At the r2SCAN+rVV10 level, the sodium lanthanum sulfide NaLaS2 (R-3m, no. 166) shows a min ω_opt(Γ) of 118 cm⁻¹, a maximum zone-center phonon frequency with LO-TO splitting of 307 cm⁻¹, a lowest polar transverse optical phonon frequency ωTO of 171 cm⁻¹ and a static birefringence of 0.83.
At the r2SCAN level, intermetallic TcRh5 (P-6m2, no. 187) shows a net magnetic moment μ of 0.00 μB/atom.